First-principles data

| compound | space group | case | method | remark | lattice thermal conductivity suppression (1 − κ_L/κ_L,0) at 300 K [%] | excess thermal resistivity at 300 K [m K/kW] |
|---|---|---|---|---|---|---|
| zinc-blende GeSi | - | substitutional iridium impurity at the silicon site, ordered host, 1×10²⁰ defects per cm³ in charge state +1, excluding free-carrier scattering | PBEsol (partly with r2SCAN force constants) + T-matrix and Boltzmann transport | the same calculation in r2SCAN missed its lab check on dopants that give free carriers; from a small supercell, whose images affect the defect strongly; the real, disordered material conducts heat much less well | 67 | 19 |
| β-gallium oxide | C2/m | substitutional sulfur impurity at the oxygen site, three-coordinated O site next to two octahedral Ga, defect charge +2, S relaxed away from the ideal site, carrier scattering omitted, defect concentration 1×10²⁰ cm⁻³, average over directions | r2SCAN + T-matrix and Boltzmann transport | this method missed its lab check on dopants that give free carriers; the defect's scattering is probably a little low; probably a little high, from the phonon mesh | 22 | 15 |
| monoclinic hafnium oxide | - | substitutional cobalt impurity at the hafnium site, charge state -2, 3 unpaired electrons, free-carrier scattering neglected, defect concentration 1 × 10²⁰ cm⁻³, directionally averaged | r2SCAN + T-matrix and Boltzmann transport | this method missed its lab check on dopants that give free carriers; the defect's scattering is probably a little low; leaves out scattering by the defect's spin or reorientation; the host's anharmonic force constants fit less well than usual | 14 | 12 |
| zinc-blende aluminum arsenide | - | substitutional boron impurity at the arsenic site, neutral charge state, spin moment 2 μ_B, defect density 1×10²⁰ cm⁻³ | r2SCAN + T-matrix and Boltzmann transport | this method missed its lab check; leaves out scattering by the defect's spin or reorientation; rough, as its electronic state depends on the k-points; sensitive to a small gap between the defect's levels | 80 | 39 |
| zinc-blende indium phosphide | - | sodium in an interstitial position, defects of charge +1 at 1 × 10²⁰ cm⁻³, no scattering by free electrons or holes | HSE06 (partly with r2SCAN force constants) + T-matrix and Boltzmann transport | the same calculation in r2SCAN missed its lab check on dopants that give free carriers; the defect's scattering is probably a little low | 47 | 12 |
| alpha-Al2O3 | R-3c | Hf on Al's site, charge -1, no free-carrier scattering, 1e20 defects/cm³, averaged over directions | r2SCAN + T-matrix and Boltzmann transport | this method missed its lab check on dopants that give free carriers; the defect's scattering is probably a little low; may not be converged in the phonon mesh | 41 | 17 |
| 4H-silicon carbide | - | arsenic in an interstitial position, 4H polytype, neutral, 1 unpaired electron, 1×10²⁰ defects/cm³, direction-averaged | PBEsol (partly with r2SCAN force constants) + T-matrix and Boltzmann transport | the same calculation in r2SCAN missed its lab check; leaves out scattering by the defect's spin or reorientation; from a small supercell, whose images affect the defect strongly; rough, as a distortion around the defect is nearly unstable | 70 | 5.5 |
| wurtzite zinc oxide | - | substitutional manganese impurity at the zinc site, charge state +1, 4 unpaired electrons, free-carrier scattering neglected, defect concentration 1 × 10²⁰ cm⁻³, directionally averaged | PBEsol (partly with r2SCAN force constants) + T-matrix and Boltzmann transport | the same calculation in r2SCAN missed its lab check on dopants that give free carriers; the defect's scattering is probably a little low; leaves out scattering by the defect's spin or reorientation; from a small supercell, whose images affect the defect strongly; sensitive to a small gap between the defect's levels | 25 | 7.0 |